2H-BaNiO3 [P63/mmc], Ti substituting for Ni, 1 in 6 by vdW-DF-cx -> ΔE_sub -6.73 eV
ordered Mg0.2Cd0.2Zn0.6Te [Imm2] by HSE06 hybrid DFT -> calculated direct gap Eg,dir 2.106 eV
NbSeI3 [C2/c] by vdW-DF2 -> calculated widest band gap in the vicinity of the Fermi level 0.634 eV, calculated E_LUMO − E_HOMO 0.634 eV
ordered PbS0.2Se0.8 [Immm] by HSE06 hybrid DFT -> formation energy -0.60 eV per atom
ordered Mg0.125Cd0.125Zn0.75Se [P-4m2], neutral V(Zn) (site 1 of 2), 32-atom cell, from the pure elements by DFT (PBEsol) -> defect formation enthalpy ΔHf 3.32 eV
Ga6NP5 [P3m1], neutral V(P) (site 5 of 5), 48-atom cell by r2SCAN+D4 (remark: doubtful) -> net magnetic moment of the simulation cell (spin only) 0.333 μB, highest spin moment of any atom 0.037 μB
pyrochlore-type indium disilicate, As(O) (4-fold site), 1 in 28 by r2SCAN meta-GGA -> ΔE_sub 9.57 eV
calcium bismuth oxide CaBi2O6 [P42/mnm], neutral H(i), 36-atom cell by HSE06 hybrid DFT -> calculated widest band gap in the vicinity of the Fermi level 0.911 eV, calculated E_LUMO − E_HOMO 0.000 eV
ordered HfS1.5Se0.5, neutral V(Hf) (next to 3 S and 3 Se) in a sheet, 36-atom cell by HSEsol -> calculated widest band gap in the vicinity of the Fermi level 0.922 eV, highest spin moment of any atom 0.499 μB
intermetallic PtIn6 [P4/mmm] by r2SCAN meta-GGA -> lattice parameter a 4.553 angstrom, c lattice constant 8.274 angstrom
ordered PbS0.625Se0.375 [Pmm2] by r2SCAN meta-GGA -> lattice parameter a 4.273 angstrom, b lattice parameter 6.071 angstrom, c lattice constant 17.11 angstrom
scandium aluminum nitride Sc6Al2N [Fm-3m] by r2SCAN+SOC -> formation energy -0.77 eV per atom